Calculations on V4Si2O11 [P1] with r²SCAN+U yield a heat of formation of -2.68 eV per atom.

With r²SCAN+U, we obtain for CrOsO4 [P21/c] a heat of formation of -1.71 eV per atom.

Calculations on LuNiGa2 [Cmcm] with r2SCAN yield a heat of formation of -0.68 eV per atom.

Calculations on NiMnAl2O6 [R3] with r²SCAN+U yield a heat of formation of -2.51 eV per atom.